DFT results

TiSi in Cmmm, (100) surface, 9.0 Å film; r2SCAN; mean nearest-neighbour distance: 2.635 Å; film thickness measured between the outermost atomic centers: 7.373 Å; shortest interatomic distance: 2.612 Å
Ta₄WC₅ (1 0 0) in C2/m, monoclinic, 9.0 Å thick film; r2SCAN; mean nearest-neighbour distance: 2.090 Å; film thickness measured between the outermost atomic centers: 7.832 Å; shortest interatomic distance: 1.990 Å
HgPb₂Br₄ (1 1 0) in C2/m, monoclinic, 12.7 Å thick film; r2SCAN; mean nearest-neighbour distance: 2.949 Å; film thickness measured between the outermost atomic centers: 11.67 Å; shortest interatomic distance: 2.826 Å
Li₂NiO₃ (0 1 0) in C2/m, monoclinic, 8.4 Å thick film; PBEsol; mean nearest-neighbour distance: 1.877 Å; film thickness measured between the outermost atomic centers: 7.303 Å; shortest interatomic distance: 1.726 Å
CaCo₄In₆ (0 0 1) in I4̄2m, tetragonal, 9.5 Å thick film; r2SCAN; mean nearest-neighbour distance: 2.605 Å; film thickness measured between the outermost atomic centers: 9.157 Å; shortest interatomic distance: 2.313 Å
SrPtO₃ (1 1 0) in Cmcm, orthorhombic, 6.1 Å thick film; r2SCAN; mean nearest-neighbour distance: 2.031 Å; film thickness measured between the outermost atomic centers: 5.361 Å; shortest interatomic distance: 1.861 Å
Ba₂Mg₂ScBi₄ (0 0 1) in C2/m, monoclinic, 14.4 Å thick film; r2SCAN; mean nearest-neighbour distance: 3.034 Å; film thickness measured between the outermost atomic centers: 12.50 Å; shortest interatomic distance: 2.823 Å
AuInSb (1 1 0) in F4̄3m, cubic, 4.7 Å thick film; r2SCAN; mean nearest-neighbour distance: 2.801 Å; film thickness measured between the outermost atomic centers: 2.784 Å; shortest interatomic distance: 2.790 Å